First-principles data

When the gas-phase reaction Ti(C5Me5)(OMe)3 + H2O → Ti(OH)(OMe)3 + C5Me5H is calculated with transition-state theory on r2SCAN-D4//PBE0-D3(BJ) (remark: not checked against measurements; the barrier from the reactants' complex may be much higher), the log10 of the rate per molecule in s⁻¹ under 100 Pa of the co-reactant (200 °C) is -7.6, the log10 of the rate per molecule in s⁻¹ under 100 Pa of the co-reactant (300 °C) is -5.8 and the log10 of the rate per molecule in s⁻¹ under 100 Pa of the co-reactant (400 °C) is -4.6. When interstitial O near the a-Al2O3/a-InGaZnO4 interface (2.3 Å into the amorphous InGaZnO4 from interface 1, bonded to 2 O at charge +2, bonded to 2 Ga + 1 Zn at charge -2) is calculated with HISS (remark: one site in one model; includes a wider rearrangement of the stack; the defect moves or rebonds away from this site; the same calculation in HSE06 missed its lab check), the effective correlation energy U (charge +1) is -0.17 eV.